crystal, functional, remark, harmonic free energy of adsorption at 10 Pa (200 °C) [eV], harmonic free energy of adsorption at 10 Pa (300 °C) [eV], harmonic free energy of adsorption at 10 Pa (400 °C) [eV]
CH3CH2CHCH2/Ru(10-15), optB88-vdW//rev-vdW-DF2, the same calculation in rev-vdW-DF2 missed its lab check on binding energies, -0.62, -0.35, -0.07
CH4/Mo(321), r²SCAN+rVV10//rev-vdW-DF2, the same calculation in rev-vdW-DF2 missed its lab check on binding energies, 0.59, 0.78, 0.96